DFT results

| crystal | system | functional | remark | C_Q(¹⁷O) [MHz] |
|---|---|---|---|---|
| low-density non-crystalline InGaZnO4 (mass density 4.75 g/cm³) | O atom (bonded to 1 In and 3 Ga at 1.90 to 2.42 Å), defect-free, quenched sample 7 | r2SCAN with semicore states | such values missed their lab check; a learned potential made the glass | 3.35 |